Relaxed structures from a DFT study of these cases:
- MoCl5 adsorbed on a full inhibitor layer of ethanethiol (bound by EtSH → C2H5S* + ½ H2; 5.0 per nm²) on bare TiN(100)
- the reaction [C2H5S]* + MoCl5 → Cl* + [C2H5S]MoCl4* at a full inhibitor layer of ethanethiol (bound by EtSH → C2H5S* + ½ H2; 5.0 per nm²) on bare TiN(100)
- MoCl5 adsorbed on a full inhibitor layer of ethanethiol (bound by EtSH → C2H5S* + ½ H2; 5.0 per nm²), less one molecule per cell, on bare TiN(100)
- the reaction MoCl5 → MoCl4* + Cl* at a full inhibitor layer of ethanethiol (bound by EtSH → C2H5S* + ½ H2; 5.0 per nm²), less one molecule per cell, on bare TiN(100)

They can include metastable forms and reference structures, such as a clean host or a free molecule. Learned potentials proposed many of the starting structures, and made any amorphous part.

A slab (C18Cl5H45MoN80S9Ti80, net moment 2.3 μB), relaxed in r2SCAN+rVV10 with the first 80 atoms held:
238
Lattice="13.3585 0 0 0 13.3585 0 0 0 27.5" pbc="T T F"
N 0 0 6
N 6.679 0 6
Ti 4.676 0.668 6
Ti 11.355 0.668 6
N 2.672 1.336 6
N 9.351 1.336 6
Ti 0.668 2.004 6
Ti 7.347 2.004 6
N 5.343 2.672 6
N 12.023 2.672 6
Ti 3.34 3.34 6
Ti 10.019 3.34 6
N 1.336 4.008 6
N 8.015 4.008 6
Ti 6.011 4.676 6
Ti 12.691 4.676 6
N 4.008 5.343 6
N 10.687 5.343 6
Ti 2.004 6.011 6
Ti 8.683 6.011 6
N 0 6.679 6
N 6.679 6.679 6
Ti 4.676 7.347 6
Ti 11.355 7.347 6
N 2.672 8.015 6
N 9.351 8.015 6
Ti 0.668 8.683 6
Ti 7.347 8.683 6
N 5.343 9.351 6
N 12.023 9.351 6
Ti 3.34 10.019 6
Ti 10.019 10.019 6
N 1.336 10.687 6
N 8.015 10.687 6
Ti 6.011 11.355 6
Ti 12.691 11.355 6
N 4.008 12.023 6
N 10.687 12.023 6
Ti 2.004 12.691 6
Ti 8.683 12.691 6
Ti 0 0 8.112
Ti 6.679 0 8.112
N 4.676 0.668 8.112
N 11.355 0.668 8.112
Ti 2.672 1.336 8.112
Ti 9.351 1.336 8.112
N 0.668 2.004 8.112
N 7.347 2.004 8.112
Ti 5.343 2.672 8.112
Ti 12.023 2.672 8.112
N 3.34 3.34 8.112
N 10.019 3.34 8.112
Ti 1.336 4.008 8.112
Ti 8.015 4.008 8.112
N 6.011 4.676 8.112
N 12.691 4.676 8.112
Ti 4.008 5.343 8.112
Ti 10.687 5.343 8.112
N 2.004 6.011 8.112
N 8.683 6.011 8.112
Ti 0 6.679 8.112
Ti 6.679 6.679 8.112
N 4.676 7.347 8.112
N 11.355 7.347 8.112
Ti 2.672 8.015 8.112
Ti 9.351 8.015 8.112
N 0.668 8.683 8.112
N 7.347 8.683 8.112
Ti 5.343 9.351 8.112
Ti 12.023 9.351 8.112
N 3.34 10.019 8.112
N 10.019 10.019 8.112
Ti 1.336 10.687 8.112
Ti 8.015 10.687 8.112
N 6.011 11.355 8.112
N 12.691 11.355 8.112
Ti 4.008 12.023 8.112
Ti 10.687 12.023 8.112
N 2.004 12.691 8.112
N 8.683 12.691 8.112
Ti 11.359 0.631 10.227
Ti 4.662 0.673 10.234
Ti 0.698 2.02 10.239
Ti 7.362 2.002 10.223
Ti 3.342 3.323 10.228
Ti 10.007 3.358 10.25
N 1.337 4.007 10.25
Ti 6.03 4.683 10.227
Ti 12.685 4.683 10.221
N 4.007 5.344 10.244
Ti 1.986 6.006 10.214
Ti 8.668 5.992 10.243
Ti 4.661 7.359 10.228
Ti 0.665 8.681 10.226
Ti 7.35 8.682 10.22
N 5.342 9.349 10.248
Ti 3.339 10.015 10.23
Ti 10.019 10.056 10.224
N 8.007 10.686 10.239
Ti 6.011 11.348 10.226
Ti 12.658 11.364 10.23
Ti 2.022 12.713 10.225
Ti 8.719 12.664 10.226
N 0.015 0.006 10.256
N 2.678 1.34 10.257
N 9.365 1.328 10.259
N 5.354 2.673 10.274
N 12.024 2.665 10.251
N 8.011 3.999 10.287
N 10.678 5.343 10.259
N 6.674 6.687 10.255
N 13.352 6.683 10.266
Ti 11.348 7.327 10.253
N 2.663 8.016 10.25
N 9.352 8.015 10.255
N 12.013 9.347 10.262
N 1.329 10.693 10.253
N 4.011 12.021 10.252
N 10.693 12.022 10.262
N 6.685 13.354 10.251
N 7.401 1.934 12.244
Ti 12.038 2.685 12.244
Ti 4.004 5.345 12.229
N 9.97 10.042 12.248
N 4.705 0.671 12.347
N 11.435 0.663 12.258
N 3.375 3.352 12.32
N 5.981 4.735 12.273
N 12.675 4.667 12.258
N 2.017 6.001 12.25
N 8.653 6.02 12.344
Ti 0.001 6.676 12.3
N 4.634 7.349 12.344
Ti 9.345 8.001 12.256
N 0.627 8.713 12.31
N 7.362 8.709 12.268
Ti 5.331 9.342 12.263
N 3.334 10.006 12.31
Ti 1.349 10.683 12.254
N 5.989 11.357 12.303
N 12.689 11.376 12.26
N 2.028 12.696 12.272
N 8.695 12.661 12.255
Ti 6.662 13.345 12.258
Ti 9.387 1.292 12.379
Ti 2.702 1.366 12.38
N 0.671 2.027 12.362
Ti 5.376 2.662 12.41
N 10.011 3.306 12.377
Ti 7.972 3.984 12.393
N 11.346 7.345 12.383
Ti 12.016 9.366 12.394
Ti 3.984 12.022 12.38
Ti 0.036 13.354 12.358
Ti 1.326 4.02 12.486
Ti 10.675 5.329 12.501
Ti 6.66 6.7 12.472
Ti 2.638 8.015 12.478
Ti 7.997 10.695 12.472
Ti 10.713 12.006 12.77
H 7.481 13.332 14.388
S 6.625 2.95 14.528
S 9.926 0.298 14.598
H 8.586 8.435 14.612
S 11.151 10.096 14.569
S 1.316 4.667 14.714
S 1.876 8.016 14.721
Cl 0.287 12.824 14.736
Cl 2.883 1.611 14.837
H 11.403 2.214 14.756
S 10.649 5.049 14.832
S 6.515 7.232 14.776
H 4.868 9.796 14.774
S 7.853 10.99 14.806
H 5.954 12.482 14.832
S 3.7 11.87 14.873
H 8.833 6.725 15.085
C 7.017 12.59 15.066
H 5.304 4.862 15.156
H 11.064 7.369 15.345
C 8.225 7.616 15.262
H 12.558 6.426 15.369
C 11.073 1.43 15.453
C 4.251 10.27 15.548
H 3.11 6.185 15.645
H 3.328 9.705 15.644
H 0.566 2.595 15.696
C 5.673 3.981 15.689
C 11.509 6.429 15.681
H 4.063 7.671 15.689
H 13.239 10.493 15.743
H 11.947 0.87 15.772
H 12.733 3.897 15.843
C 0.434 3.647 15.938
C 3.076 7.25 15.878
H 4.818 3.375 15.996
C 12.24 10.178 16.028
H 9.461 2.585 16.344
H 12.317 9.143 16.373
Mo 2.266 13.1 16.383
H 6.805 0.786 16.52
H 7.419 4.926 16.545
C 7.194 13.125 16.477
C 10.366 2.054 16.643
C 8.316 8.072 16.706
H 6.027 10.676 16.712
H 11.584 12.109 16.736
H 8.247 13.136 16.752
C 6.529 4.387 16.875
H 9.339 8.383 16.933
H 7.66 8.922 16.887
C 5.015 10.309 16.853
H 11.039 2.765 17.128
C 11.635 11.078 17.088
C 11.397 6.265 17.187
H 5.086 9.284 17.23
H 6.639 12.53 17.199
C 0.97 3.977 17.319
C 2.641 7.475 17.314
H 10.104 1.286 17.372
H 6.846 3.51 17.442
H 2.003 3.641 17.426
H 8.038 7.263 17.383
H 10.625 10.756 17.35
H 5.959 5.04 17.541
H 0.933 5.052 17.504
H 11.871 5.342 17.52
H 10.354 6.24 17.504
H 1.627 7.106 17.475
Cl 1.802 11.089 17.501
H 2.653 8.534 17.575
H 4.505 10.912 17.601
Cl 0.586 0.758 17.674
H 11.889 7.099 17.695
Cl 3.943 0.435 17.803
H 3.31 6.94 17.993
H 12.262 11.065 17.98
H 0.378 3.47 18.082

A slab (C16ClH40N80S8Ti80), relaxed in r2SCAN+rVV10 with the first 80 atoms held:
225
Lattice="13.3585 0 0 0 13.3585 0 0 0 27.5" pbc="T T F"
N 0 0 6
N 6.679 0 6
Ti 4.676 0.668 6
Ti 11.355 0.668 6
N 2.672 1.336 6
N 9.351 1.336 6
Ti 0.668 2.004 6
Ti 7.347 2.004 6
N 5.343 2.672 6
N 12.023 2.672 6
Ti 3.34 3.34 6
Ti 10.019 3.34 6
N 1.336 4.008 6
N 8.015 4.008 6
Ti 6.011 4.676 6
Ti 12.691 4.676 6
N 4.008 5.343 6
N 10.687 5.343 6
Ti 2.004 6.011 6
Ti 8.683 6.011 6
N 0 6.679 6
N 6.679 6.679 6
Ti 4.676 7.347 6
Ti 11.355 7.347 6
N 2.672 8.015 6
N 9.351 8.015 6
Ti 0.668 8.683 6
Ti 7.347 8.683 6
N 5.343 9.351 6
N 12.023 9.351 6
Ti 3.34 10.019 6
Ti 10.019 10.019 6
N 1.336 10.687 6
N 8.015 10.687 6
Ti 6.011 11.355 6
Ti 12.691 11.355 6
N 4.008 12.023 6
N 10.687 12.023 6
Ti 2.004 12.691 6
Ti 8.683 12.691 6
Ti 0 0 8.112
Ti 6.679 0 8.112
N 4.676 0.668 8.112
N 11.355 0.668 8.112
Ti 2.672 1.336 8.112
Ti 9.351 1.336 8.112
N 0.668 2.004 8.112
N 7.347 2.004 8.112
Ti 5.343 2.672 8.112
Ti 12.023 2.672 8.112
N 3.34 3.34 8.112
N 10.019 3.34 8.112
Ti 1.336 4.008 8.112
Ti 8.015 4.008 8.112
N 6.011 4.676 8.112
N 12.691 4.676 8.112
Ti 4.008 5.343 8.112
Ti 10.687 5.343 8.112
N 2.004 6.011 8.112
N 8.683 6.011 8.112
Ti 0 6.679 8.112
Ti 6.679 6.679 8.112
N 4.676 7.347 8.112
N 11.355 7.347 8.112
Ti 2.672 8.015 8.112
Ti 9.351 8.015 8.112
N 0.668 8.683 8.112
N 7.347 8.683 8.112
Ti 5.343 9.351 8.112
Ti 12.023 9.351 8.112
N 3.34 10.019 8.112
N 10.019 10.019 8.112
Ti 1.336 10.687 8.112
Ti 8.015 10.687 8.112
N 6.011 11.355 8.112
N 12.691 11.355 8.112
Ti 4.008 12.023 8.112
Ti 10.687 12.023 8.112
N 2.004 12.691 8.112
N 8.683 12.691 8.112
Ti 11.366 0.636 10.234
Ti 4.68 0.694 10.225
N 2.676 1.341 10.236
Ti 0.679 2.017 10.223
Ti 7.365 2.005 10.215
Ti 3.334 3.346 10.231
N 1.341 4.013 10.249
Ti 6.026 4.681 10.232
Ti 12.702 4.685 10.229
N 4.007 5.348 10.247
Ti 1.993 6.024 10.227
Ti 8.674 5.989 10.241
Ti 4.666 7.353 10.236
Ti 0.664 8.688 10.236
Ti 7.35 8.667 10.22
N 5.342 9.347 10.245
Ti 3.332 9.992 10.223
Ti 10.011 10.051 10.236
N 1.326 10.692 10.24
N 8.01 10.681 10.244
Ti 6.035 11.339 10.2
Ti 12.656 11.37 10.229
N 4.006 12.023 10.234
Ti 1.982 12.705 10.208
Ti 8.715 12.669 10.231
N 6.687 13.355 10.237
N 0.005 0.006 10.254
N 9.366 1.326 10.264
N 5.35 2.68 10.269
N 12.021 2.67 10.258
Ti 10.01 3.35 10.254
N 8.013 3.998 10.283
N 10.687 5.338 10.263
N 6.676 6.68 10.255
N 13.351 6.688 10.256
Ti 11.342 7.333 10.251
N 2.664 8.015 10.257
N 9.351 8.013 10.258
N 12.011 9.353 10.264
N 10.689 12.022 10.28
Ti 2.692 1.344 12.245
N 7.387 1.937 12.239
Ti 4.007 5.357 12.242
Ti 1.348 10.694 12.229
Ti 4.006 12.031 12.207
Ti 6.653 13.354 12.231
N 11.417 0.668 12.276
N 0.684 2.004 12.279
Ti 12.048 2.686 12.26
N 5.988 4.728 12.289
N 12.716 4.678 12.301
N 2.003 6.001 12.297
N 8.677 5.999 12.326
Ti 13.351 6.694 12.271
Ti 9.348 7.991 12.269
N 7.345 8.69 12.266
Ti 5.326 9.345 12.256
N 3.339 10.039 12.349
N 9.958 10.037 12.283
N 5.973 11.367 12.266
N 12.709 11.394 12.275
N 8.665 12.641 12.267
N 2.033 12.688 12.308
Ti 0.017 0.001 12.433
N 4.68 0.667 12.379
Ti 9.38 1.302 12.387
Ti 5.363 2.667 12.394
N 3.364 3.347 12.35
N 10.009 3.299 12.383
Ti 7.968 3.976 12.382
N 4.661 7.355 12.357
N 11.344 7.353 12.372
N 0.636 8.718 12.354
Ti 11.999 9.371 12.382
Ti 1.338 4.015 12.485
Ti 10.678 5.302 12.476
Ti 6.678 6.695 12.487
Ti 2.645 8.03 12.485
Ti 7.971 10.686 12.46
Ti 10.698 12.018 12.724
H 8.667 8.59 14.505
H 7.061 13.127 14.539
S 9.7 0.203 14.585
H 2.123 1.579 14.586
S 6.618 2.875 14.557
H 9.264 6.882 14.65
S 11.311 10.148 14.604
H 5.561 12.153 14.73
Cl 0.175 13.331 14.749
S 1.241 3.803 14.841
S 10.878 4.994 14.823
H 3.243 5.735 14.807
H 13.015 6.107 14.761
S 6.879 7.013 14.824
S 2.276 7.923 14.828
S 7.521 10.763 14.807
H 3.418 2.779 14.885
C 8.573 7.635 15.05
H 11.4 1.864 15.092
H 11.693 7.247 15.094
H 0.22 10.794 15.127
C 6.585 12.298 15.092
C 2.421 2.454 15.189
C 12.089 6.258 15.341
H 4.435 6.986 15.279
H 5.467 4.835 15.351
C 3.416 6.632 15.425
C 12.81 10.216 15.644
C 10.738 1.227 15.685
H 13.165 9.186 15.723
C 5.827 3.92 15.824
H 9.197 2.71 16.014
H 4.964 3.367 16.204
H 11.372 0.547 16.252
C 8.896 7.889 16.511
C 2.394 2.045 16.649
C 9.853 2.061 16.592
H 7.687 4.732 16.556
H 9.899 8.317 16.593
C 6.582 12.691 16.558
H 6.019 0.26 16.692
H 3.11 1.239 16.827
C 12.42 6.151 16.818
H 1.402 1.691 16.929
C 6.798 4.235 16.948
C 3.164 6.295 16.882
H 8.188 8.595 16.944
H 12.186 11.841 16.922
H 7.603 12.854 16.904
H 12.838 5.169 17.047
H 2.157 5.9 17.02
C 12.521 10.808 17.01
H 13.157 6.911 17.088
H 8.863 6.955 17.074
H 9.234 1.425 17.227
H 10.477 2.694 17.229
H 3.878 5.54 17.221
H 6.129 11.907 17.166
H 2.653 2.89 17.29
H 11.526 6.3 17.425
H 7.11 3.323 17.46
H 3.285 7.181 17.506
H 11.746 10.238 17.526
H 0.068 10.792 17.621
H 6.331 4.902 17.677

A slab (C16Cl5H40MoN80S8Ti80, net moment 2.6 μB), relaxed in r2SCAN+rVV10 with the first 80 atoms held:
230
Lattice="13.3585 0 0 0 13.3585 0 0 0 25" pbc="T T F"
N 0 0 6
N 6.679 0 6
Ti 4.676 0.668 6
Ti 11.355 0.668 6
N 2.672 1.336 6
N 9.351 1.336 6
Ti 0.668 2.004 6
Ti 7.347 2.004 6
N 5.343 2.672 6
N 12.023 2.672 6
Ti 3.34 3.34 6
Ti 10.019 3.34 6
N 1.336 4.008 6
N 8.015 4.008 6
Ti 6.011 4.676 6
Ti 12.691 4.676 6
N 4.008 5.343 6
N 10.687 5.343 6
Ti 2.004 6.011 6
Ti 8.683 6.011 6
N 0 6.679 6
N 6.679 6.679 6
Ti 4.676 7.347 6
Ti 11.355 7.347 6
N 2.672 8.015 6
N 9.351 8.015 6
Ti 0.668 8.683 6
Ti 7.347 8.683 6
N 5.343 9.351 6
N 12.023 9.351 6
Ti 3.34 10.019 6
Ti 10.019 10.019 6
N 1.336 10.687 6
N 8.015 10.687 6
Ti 6.011 11.355 6
Ti 12.691 11.355 6
N 4.008 12.023 6
N 10.687 12.023 6
Ti 2.004 12.691 6
Ti 8.683 12.691 6
Ti 0 0 8.112
Ti 6.679 0 8.112
N 4.676 0.668 8.112
N 11.355 0.668 8.112
Ti 2.672 1.336 8.112
Ti 9.351 1.336 8.112
N 0.668 2.004 8.112
N 7.347 2.004 8.112
Ti 5.343 2.672 8.112
Ti 12.023 2.672 8.112
N 3.34 3.34 8.112
N 10.019 3.34 8.112
Ti 1.336 4.008 8.112
Ti 8.015 4.008 8.112
N 6.011 4.676 8.112
N 12.691 4.676 8.112
Ti 4.008 5.343 8.112
Ti 10.687 5.343 8.112
N 2.004 6.011 8.112
N 8.683 6.011 8.112
Ti 0 6.679 8.112
Ti 6.679 6.679 8.112
N 4.676 7.347 8.112
N 11.355 7.347 8.112
Ti 2.672 8.015 8.112
Ti 9.351 8.015 8.112
N 0.668 8.683 8.112
N 7.347 8.683 8.112
Ti 5.343 9.351 8.112
Ti 12.023 9.351 8.112
N 3.34 10.019 8.112
N 10.019 10.019 8.112
Ti 1.336 10.687 8.112
Ti 8.015 10.687 8.112
N 6.011 11.355 8.112
N 12.691 11.355 8.112
Ti 4.008 12.023 8.112
Ti 10.687 12.023 8.112
N 2.004 12.691 8.112
N 8.683 12.691 8.112
N 13.356 0.005 10.233
Ti 11.315 0.636 10.225
Ti 4.693 0.666 10.218
N 2.671 1.337 10.229
Ti 0.664 2.05 10.199
N 12.017 2.672 10.249
Ti 3.343 3.345 10.214
Ti 10.036 3.358 10.243
N 1.333 4.008 10.245
Ti 6.028 4.681 10.217
Ti 12.692 4.703 10.233
Ti 1.998 5.984 10.24
Ti 8.685 6.014 10.232
N 6.684 6.682 10.246
Ti 4.674 7.321 10.233
Ti 0.669 8.701 10.233
Ti 7.35 8.677 10.218
Ti 3.343 10.002 10.221
Ti 10.026 10.063 10.231
Ti 12.671 11.345 10.226
Ti 6.002 11.374 10.241
Ti 2.023 12.671 10.194
Ti 8.685 12.678 10.25
N 9.346 1.335 10.264
Ti 7.349 1.982 10.253
N 5.349 2.671 10.264
N 8.026 4 10.253
N 4.014 5.332 10.27
N 10.691 5.352 10.261
N 0.012 6.693 10.284
Ti 11.365 7.335 10.259
N 2.669 7.999 10.263
N 9.362 8.025 10.251
N 5.345 9.342 10.255
N 12.018 9.352 10.266
N 1.34 10.689 10.272
N 8.004 10.688 10.256
N 4.009 12.017 10.265
N 10.686 12.025 10.276
N 6.684 13.356 10.263
Ti 13.35 0.008 12.197
Ti 2.663 1.339 12.22
N 6.073 4.708 12.239
Ti 9.351 8.004 12.246
N 1.973 12.745 12.233
N 4.648 0.674 12.323
N 11.399 0.664 12.29
N 0.658 1.979 12.275
Ti 12.024 2.698 12.253
N 3.302 3.313 12.269
Ti 8.032 4.014 12.259
N 12.708 4.691 12.309
Ti 4.031 5.289 12.329
N 2.035 5.935 12.281
N 8.676 6.031 12.332
N 4.647 7.323 12.34
N 0.641 8.749 12.28
N 7.374 8.695 12.263
Ti 5.342 9.324 12.269
N 3.362 9.945 12.265
N 9.98 10.032 12.257
N 5.971 11.345 12.337
N 12.734 11.41 12.306
N 8.672 12.657 12.302
Ti 6.629 0.021 12.394
Ti 9.359 1.288 12.359
N 7.348 2.017 12.366
Ti 5.339 2.676 12.418
N 10.022 3.319 12.355
Ti 0.042 6.701 12.356
N 11.365 7.358 12.407
Ti 2.664 7.998 12.401
Ti 12.027 9.383 12.391
Ti 1.403 10.705 12.361
Ti 7.995 10.704 12.379
Ti 3.992 12.021 12.395
Ti 1.315 3.984 12.495
Ti 10.708 5.348 12.518
Ti 6.665 6.698 12.466
Ti 10.716 11.992 12.718
H 2.73 1.902 14.527
S 2.825 11.646 14.533
H 11.673 1.802 14.64
S 4.88 3.558 14.614
S 1.568 7.735 14.57
S 11.253 10.26 14.566
S 9.881 0.232 14.664
H 7.073 4.525 14.67
S 6.317 7.224 14.747
Cl 6.339 0.174 14.811
S 1.054 3.635 14.821
S 10.624 4.935 14.823
H 8.569 8.061 14.836
H 3.932 9.537 14.82
Cl 7.868 10.623 14.785
H 1.1 1.229 14.859
C 1.82 2.004 15.146
H 2.841 5.76 15.11
H 7.071 2.825 15.24
H 0.168 10.809 15.21
C 6.555 3.785 15.304
C 11.028 1.429 15.447
H 8.468 6.389 15.418
H 12.439 6.403 15.386
C 3.857 10.442 15.437
H 10.888 7.228 15.539
C 7.989 7.371 15.47
H 4.851 10.885 15.533
C 2.627 6.695 15.635
C 12.579 10.681 15.742
H 10.384 2.254 15.75
C 11.415 6.295 15.757
H 3.57 7.233 15.759
H 12.286 11.631 16.184
H 12.631 0.231 16.287
Mo 8.139 12.648 16.298
H 12.999 8.66 16.395
C 11.869 0.945 16.604
C 2.245 1.84 16.592
H 2.67 0.844 16.738
C 6.512 4.276 16.739
H 2.298 9.663 16.714
H 5.957 5.212 16.81
H 1.039 5.867 16.849
C 12.681 9.613 16.818
C 3.29 10.109 16.803
H 3.003 2.579 16.85
C 7.947 7.904 16.891
H 7.42 8.857 16.947
H 12.379 1.812 17.032
C 1.974 6.412 16.976
H 7.531 4.438 17.1
C 11.405 5.981 17.241
H 1.394 1.962 17.263
H 8.964 8.067 17.256
H 3.952 9.401 17.309
H 11.721 9.484 17.318
H 11.256 0.486 17.378
Cl 8.268 1.313 17.424
H 6.047 3.529 17.382
H 11.945 5.055 17.444
H 3.228 11.003 17.424
H 1.771 7.336 17.52
Cl 9.774 11.525 17.506
H 2.64 5.796 17.584
H 10.385 5.866 17.612
H 7.452 7.193 17.554
H 0.058 9.918 17.567
Cl 6.424 11.766 17.642
H 11.884 6.789 17.799

A slab (C16Cl5H40MoN80S8Ti80, net moment 2.6 μB), relaxed in r2SCAN+rVV10 with the first 80 atoms held:
230
Lattice="13.3585 0 0 0 13.3585 0 0 0 25" pbc="T T F"
N 0 0 6
N 6.679 0 6
Ti 4.676 0.668 6
Ti 11.355 0.668 6
N 2.672 1.336 6
N 9.351 1.336 6
Ti 0.668 2.004 6
Ti 7.347 2.004 6
N 5.343 2.672 6
N 12.023 2.672 6
Ti 3.34 3.34 6
Ti 10.019 3.34 6
N 1.336 4.008 6
N 8.015 4.008 6
Ti 6.011 4.676 6
Ti 12.691 4.676 6
N 4.008 5.343 6
N 10.687 5.343 6
Ti 2.004 6.011 6
Ti 8.683 6.011 6
N 0 6.679 6
N 6.679 6.679 6
Ti 4.676 7.347 6
Ti 11.355 7.347 6
N 2.672 8.015 6
N 9.351 8.015 6
Ti 0.668 8.683 6
Ti 7.347 8.683 6
N 5.343 9.351 6
N 12.023 9.351 6
Ti 3.34 10.019 6
Ti 10.019 10.019 6
N 1.336 10.687 6
N 8.015 10.687 6
Ti 6.011 11.355 6
Ti 12.691 11.355 6
N 4.008 12.023 6
N 10.687 12.023 6
Ti 2.004 12.691 6
Ti 8.683 12.691 6
Ti 0 0 8.112
Ti 6.679 0 8.112
N 4.676 0.668 8.112
N 11.355 0.668 8.112
Ti 2.672 1.336 8.112
Ti 9.351 1.336 8.112
N 0.668 2.004 8.112
N 7.347 2.004 8.112
Ti 5.343 2.672 8.112
Ti 12.023 2.672 8.112
N 3.34 3.34 8.112
N 10.019 3.34 8.112
Ti 1.336 4.008 8.112
Ti 8.015 4.008 8.112
N 6.011 4.676 8.112
N 12.691 4.676 8.112
Ti 4.008 5.343 8.112
Ti 10.687 5.343 8.112
N 2.004 6.011 8.112
N 8.683 6.011 8.112
Ti 0 6.679 8.112
Ti 6.679 6.679 8.112
N 4.676 7.347 8.112
N 11.355 7.347 8.112
Ti 2.672 8.015 8.112
Ti 9.351 8.015 8.112
N 0.668 8.683 8.112
N 7.347 8.683 8.112
Ti 5.343 9.351 8.112
Ti 12.023 9.351 8.112
N 3.34 10.019 8.112
N 10.019 10.019 8.112
Ti 1.336 10.687 8.112
Ti 8.015 10.687 8.112
N 6.011 11.355 8.112
N 12.691 11.355 8.112
Ti 4.008 12.023 8.112
Ti 10.687 12.023 8.112
N 2.004 12.691 8.112
N 8.683 12.691 8.112
N 13.355 0.005 10.232
Ti 11.315 0.636 10.225
Ti 4.693 0.666 10.217
N 2.671 1.336 10.228
Ti 0.663 2.048 10.198
N 12.017 2.672 10.249
Ti 3.341 3.346 10.213
Ti 10.037 3.359 10.242
N 1.332 4.008 10.246
Ti 6.026 4.681 10.218
Ti 12.692 4.704 10.233
Ti 2 5.984 10.241
Ti 8.687 6.014 10.231
N 6.685 6.682 10.246
Ti 4.672 7.318 10.232
Ti 0.669 8.701 10.232
Ti 7.351 8.677 10.218
Ti 3.343 10 10.223
Ti 10.025 10.064 10.23
Ti 12.672 11.344 10.227
Ti 6.003 11.373 10.24
Ti 2.022 12.67 10.192
Ti 8.684 12.679 10.249
N 9.347 1.336 10.263
Ti 7.349 1.982 10.252
N 5.349 2.671 10.265
N 8.025 4 10.252
N 4.015 5.331 10.272
N 10.692 5.352 10.261
N 0.013 6.693 10.286
Ti 11.366 7.336 10.26
N 2.668 7.999 10.264
N 9.362 8.025 10.25
N 5.345 9.341 10.257
N 12.018 9.352 10.265
N 1.34 10.689 10.272
N 8.004 10.688 10.255
N 4.009 12.016 10.265
N 10.686 12.025 10.276
N 6.684 13.357 10.264
Ti 13.349 0.007 12.196
Ti 2.662 1.338 12.217
N 6.077 4.709 12.238
Ti 9.352 8.004 12.245
N 1.973 12.744 12.229
N 4.647 0.675 12.324
N 11.399 0.664 12.291
N 0.659 1.976 12.27
Ti 12.025 2.699 12.254
N 3.297 3.311 12.262
Ti 8.033 4.016 12.256
N 12.707 4.693 12.311
Ti 4.035 5.284 12.342
N 2.038 5.933 12.282
N 8.676 6.032 12.332
N 4.646 7.321 12.335
N 7.377 8.697 12.262
N 0.641 8.75 12.277
Ti 5.343 9.324 12.272
N 3.362 9.943 12.269
N 9.98 10.033 12.256
N 5.971 11.344 12.337
N 12.733 11.41 12.307
N 8.672 12.658 12.302
Ti 6.63 0.021 12.392
Ti 9.359 1.288 12.358
N 7.348 2.018 12.367
Ti 5.339 2.672 12.409
N 10.023 3.32 12.355
Ti 0.04 6.701 12.361
N 11.366 7.358 12.409
Ti 2.664 7.994 12.4
Ti 12.026 9.386 12.39
Ti 1.403 10.705 12.363
Ti 7.995 10.704 12.377
Ti 3.992 12.021 12.393
Ti 1.314 3.984 12.49
Ti 10.708 5.35 12.523
Ti 6.667 6.699 12.458
Ti 10.715 11.993 12.717
H 2.706 1.905 14.527
S 2.814 11.647 14.531
H 11.677 1.798 14.646
S 4.83 3.604 14.587
S 1.542 7.727 14.564
S 11.247 10.266 14.565
S 9.877 0.237 14.665
H 7.026 4.563 14.699
S 6.287 7.255 14.733
Cl 6.326 0.189 14.808
S 1.009 3.62 14.813
S 10.613 4.95 14.827
H 3.913 9.537 14.83
Cl 7.866 10.637 14.787
H 1.087 1.216 14.874
H 8.544 8.075 14.85
C 1.799 2.003 15.149
H 2.792 5.742 15.12
H 0.157 10.829 15.213
H 7 2.864 15.267
C 6.488 3.828 15.318
C 11.017 1.44 15.448
H 8.423 6.406 15.434
H 12.404 6.439 15.409
C 3.836 10.443 15.444
H 10.844 7.249 15.539
C 7.951 7.391 15.479
H 4.831 10.884 15.545
C 2.581 6.68 15.641
H 10.372 2.272 15.73
C 12.568 10.7 15.743
C 11.377 6.322 15.766
H 3.528 7.21 15.77
H 12.269 11.652 16.178
H 12.6 0.246 16.334
Mo 8.125 12.665 16.294
H 12.994 8.686 16.411
C 11.838 0.971 16.626
C 2.233 1.862 16.595
H 2.676 0.874 16.749
H 2.271 9.665 16.715
H 2.981 2.616 16.84
C 6.412 4.314 16.754
H 5.862 5.254 16.817
H 0.98 5.863 16.844
C 12.67 9.64 16.826
C 3.261 10.116 16.808
C 7.894 7.927 16.898
H 7.375 8.884 16.946
H 12.347 1.843 17.044
C 1.915 6.408 16.977
H 7.422 4.467 17.141
H 1.384 1.977 17.269
C 11.35 6.012 17.252
H 8.908 8.081 17.277
H 3.922 9.414 17.322
H 11.709 9.511 17.324
H 11.211 0.532 17.4
Cl 8.245 1.341 17.407
H 5.926 3.567 17.382
H 3.19 11.013 17.424
H 11.895 5.092 17.465
H 1.708 7.335 17.514
Cl 9.756 11.553 17.516
H 2.573 5.794 17.597
H 10.326 5.889 17.608
H 7.384 7.221 17.555
H 0.043 9.953 17.576
Cl 6.406 11.791 17.639
H 11.813 6.827 17.814
